Simulation summary

According to HSE, Cd3PFI2 (space group #6) has a heat of formation of -0.84 eV per atom. At the DFT-LDA level, TiFeNiAl (space group #216) (biaxial ε∥ = +4.5%, (001) plane) shows a magnetic moment per atom of 0.00 μB/atom. At the PET-MAD-S 1.6 (machine-learned potential) level, Ti2Rh (space group #139) (biaxial ε∥ = +0.5%, (100) plane) shows an elastic strain energy of 0.624 meV per atom and a mean biaxial stress (tension positive) of 1.175 GPa. At the PET-MAD-S 1.6+D3(BJ) (machine-learned potential) level, Ca2AgSb (space group #225) shows a polycrystalline shear modulus in the Voigt-Reuss-Hill approximation of 24.13 GPa, a Young's modulus (Voigt–Reuss–Hill average) of 60.85 GPa, a stiffness matrix element C11 of 75.36 GPa, a stiffness matrix element C12 of 25.88 GPa, a stiffness matrix element C44 of 23.74 GPa and a Poisson's ratio νH in the Hill approximation of 0.261.